First-principles data

crystal & symmetry & system & method & result \\
\hline
orthorhombic La4 Pt3 Zn1 & Pmm2 & neutral Pt vacancy defect (Vac_Pt) (site 1 of 3), supercell of 32 atoms & HSE06 hybrid DFT & density of states within about 0.4 eV of the Fermi level 0.683 states/eV per atom \\
Ti2InS & R3m & - & HSE06 hybrid DFT & density of states within about 0.4 eV of the Fermi level 0.550 states/eV per atom \\
tetragonal Ga1 Ge1 Mn1 & P4/nmm & Zn substitutional on Ga (Zn_Ga), on 1 of 8 sublattice sites & r2SCAN meta-GGA & density of states within about 0.4 eV of the Fermi level 0.443 states/eV per atom; spin polarisation near the Fermi level -20.34 %; net spin moment of the cell 25.43 μB; largest spin moment on one atom 3.401 μB \\
Ta3Nb5P8 & Cm & Ge substituting for P (site 4 of 8), 1 in 16 & r2SCAN meta-GGA & density of states within about 0.4 eV of the Fermi level 0.305 states/eV per atom \\